Calculated properties

According to r²SCAN, RbTlGe2F6 in C2/c has a mean Bader basin volume (Rb) of 27.5 Å³, a mean Bader basin volume (Tl) of 31.8 Å³, a mean Bader basin volume (Ge) of 21.8 Å³ and a mean Bader basin volume (F) of 16.9 Å³.
At the r2SCAN+rVV10 level, Cs2KInSb2 in Ibam shows a mean Bader basin volume (Cs) of 44.3 Å³, a mean Bader basin volume (K) of 22.6 Å³, a mean Bader basin volume (In) of 25.9 Å³ and a mean Bader basin volume (Sb) of 55.8 Å³.
According to r²SCAN, Hf2Ti3Bi2 in C2/m has a mean Bader basin volume (Hf) of 21.2 Å³, a mean Bader basin volume (Ti) of 14.7 Å³ and a mean Bader basin volume (Bi) of 31.5 Å³.
At the r2SCAN+rVV10 level, C8H4N4O2Pb in C2221 shows a mean Bader basin volume (Pb) of 25.0 Å³, a mean Bader basin volume (C) of 10.0 Å³, a mean Bader basin volume (O) of 14.2 Å³, a mean Bader basin volume (N) of 13.5 Å³ and a mean Bader basin volume (H) of 6.4 Å³.
At the r2SCAN+rVV10 level, Rb4CaCd3Cl12 in Im-3m shows a mean Bader basin volume (Rb) of 30.1 Å³, a mean Bader basin volume (Ca) of 12.3 Å³, a mean Bader basin volume (Cd) of 15.1 Å³ and a mean Bader basin volume (Cl) of 32.4 Å³.
At the r²SCAN level, Pd8As2S in C2/m shows a mean Bader basin volume (Pd) of 15.7 Å³, a mean Bader basin volume (As) of 13.9 Å³ and a mean Bader basin volume (S) of 14.8 Å³.
At the r²SCAN level, Ti3Ni2Rh2 in C2/m shows a mean Bader basin volume (Ti) of 9.7 Å³, a mean Bader basin volume (Ni) of 14.3 Å³ and a mean Bader basin volume (Rh) of 18.9 Å³.
At the r²SCAN level, Y2Pd4Ga5 in Fmmm shows a mean Bader basin volume (Y) of 16.1 Å³, a mean Bader basin volume (Pd) of 20.7 Å³ and a mean Bader basin volume (Ga) of 16.7 Å³.
At the r2SCAN+rVV10 level, YSe2Cl2 in C2/m shows a mean Bader basin volume (Y) of 14.1 Å³, a mean Bader basin volume (Se) of 33.5 Å³ and a mean Bader basin volume (Cl) of 31.8 Å³.
At the r2SCAN+U level, Zn3Fe9(PO4)8 in P-1 shows a mean Bader basin volume (Zn) of 9.4 Å³, a mean Bader basin volume (Fe) of 10.3 Å³, a mean Bader basin volume (P) of 2.8 Å³ and a mean Bader basin volume (O) of 14.3 Å³.
According to r²SCAN, CsKMgH4 in Cmcm has a mean Bader basin volume (Cs) of 36.7 Å³, a mean Bader basin volume (K) of 23.0 Å³, a mean Bader basin volume (Mg) of 6.3 Å³ and a mean Bader basin volume (H) of 14.9 Å³.
According to r²SCAN, Nb2Ni2Zn in P4/mbm has a mean Bader basin volume (Nb) of 14.2 Å³, a mean Bader basin volume (Ni) of 14.3 Å³ and a mean Bader basin volume (Zn) of 14.8 Å³.
At the r²SCAN level, HfAs2O7 in C2/c shows a mean Bader basin volume (Hf) of 9.9 Å³, a mean Bader basin volume (As) of 7.5 Å³ and a mean Bader basin volume (O) of 16.5 Å³.
At the r2SCAN+rVV10 level, Ni2In-type dirubidium sulfide shows a mean Bader basin volume (Rb) of 26.9 Å³ and a mean Bader basin volume (S) of 41.2 Å³.
At the r2SCAN+rVV10 level, Cs2GdScSe4 in P-3m1 shows a mean Bader basin volume (Cs) of 35.8 Å³, a mean Bader basin volume (Gd) of 17.3 Å³, a mean Bader basin volume (Sc) of 11.4 Å³ and a mean Bader basin volume (Se) of 36.1 Å³.
According to r²SCAN, NaBaNdGe3O9 in P212121 has a mean Bader basin volume (Na) of 8.9 Å³, a mean Bader basin volume (Ba) of 24.8 Å³, a mean Bader basin volume (Nd) of 16.9 Å³, a mean Bader basin volume (Ge) of 8.0 Å³ and a mean Bader basin volume (O) of 16.4 Å³.